compound, symmetry, functional, remark, result
antifluorite Li2Te, "Fm-3m, No. 225", DFT-r2SCAN, -, Vox vs. Li 1.79 V; reduction limit V_red (vs. Li) 0.00 V; Li capacity of the first oxidation step 379 mAh/g; Li capacity of the first reduction step 0 mAh/g
LiF, R-3m, DFT-r2SCAN, the crystal is unstable, Vox vs. Li 6.28 V